First-principles data

| Formula | Space group | Method | Remark | Energy of mixing from LaPd4In2 and LaPd4Al2 in the I4/mmm structure [meV/atom] |
|---|---|---|---|---|
| tetragonal LaPd₄AlIn | I4̄m2, no. 119 | DFT-LDA | doubtful: it includes the strain energy of another functional's geometry | 10.3 |